formula  space group  case  theory  remark  energy of substitution [eV]
zinc-blende InAs  -  Zr dopant on an In site, 1 out of 27  DFT-r2SCAN  doubtful  0.02
BiSe2  P-1  Sn dopant on a Bi site, 1 out of 12  r2SCAN+D3(BJ)  doubtful: it includes the strain energy of another functional's geometry  0.43
Bi2Si2O7  C2/m  In dopant on a Si site, 1 out of 6  SCAN  doubtful: it includes the strain energy of another functional's geometry  6.31
Sb4Te3  C2/m  P dopant on a Te site (site 2 of 3), 1 out of 18  rVV10  -  0.72
Ni9Sn2Sb  P4/mmm  Fe substituting for Ni (site 4 of 4), 1 in 36  MACE-MPA-0 (machine-learned potential)  -  0.61
β′-LiNiPO4  -  Sb dopant on a P site, 1 out of 6  mBEEF  doubtful: it includes the strain energy of another functional's geometry  5.50
K2CuNiF6  I4/mmm  Ba dopant on a K site, 1 out of 6  SCAN+rVV10  doubtful: it includes the strain energy of another functional's geometry  -3.32
Ba4In2O  I41/amd  Bi dopant on an In site, 1 out of 8  DFT (LDA)  doubtful: it includes the strain energy of another functional's geometry  -0.78
V5S4  I4/m  Sb dopant on a vanadium site (12-fold site), 1 out of 15  DFT-HSE06  -  5.13
ScPtGa  P31m  Hg dopant on a Ga site, 1 out of 9  DFT-HSE06  -  1.08
cinnabar CdTe  -  Se dopant on a Te site, 1 out of 12  DFT-HSE06  doubtful: it includes the strain energy of another functional's geometry  -0.25
tellurobismuthite (Bi2Te3)  -  As dopant on a Te site (3-fold site), 1 out of 21  DFT-r2SCAN  doubtful: it includes the strain energy of another functional's geometry  1.25
Y4AgSeS2  P2/m  Br dopant on a S site (site 2 of 2), 1 out of 8  DFT-HSE06  -  2.41
TiS2  I41/amd  Mo dopant on a Ti site, 1 out of 8  DFT-PBEsol  -  2.29
BaSr2AlO4F  I4/mcm  Ca dopant on a Sr site, 1 out of 8  r2SCAN+D3(BJ)-ATM  -  -0.05
stannite Cu2HgGeTe4  I-42m  Tl substituting for Hg, 1 in 4  N12  doubtful: it includes the strain energy of another functional's geometry  0.33
TaNbW2  F-43m  Zr substituting for Nb, 1 in 8  vdW-DF-cx  doubtful: it includes the strain energy of another functional's geometry  0.62
benitoite-type BaSi4O9  -  In dopant on a Si site (6-fold site), 1 out of 8  DFT (LDA)  -  6.05
Pb8SSe6Te  Cmmm  Cl dopant on a Se site (site 2 of 2), 1 out of 12  r2SCAN+rVV10  -  -0.23
MgTi2O5  C2/c  Bi substituting for Ti, 1 in 12  DFT-PBEsol  -  7.43
Cd7HgS6Te2  P3m1  Cl substituting for S (site 1 of 6), 1 in 18  r2SCAN+SOC  doubtful: it includes the strain energy of another functional's geometry  0.52
Cu3AsSe4  I-42m  Ca dopant on a Cu site (site 1 of 2), 1 out of 12  DFT-r2SCAN  -  -2.60
A15 V3Pd  Pm-3n  Li dopant on a vanadium site, 1 out of 24  DFT-r2SCAN  -  0.86
KRhTe2  R3m  Mn dopant on a Rh site, 1 out of 7  MS0  doubtful: it includes the strain energy of another functional's geometry  0.62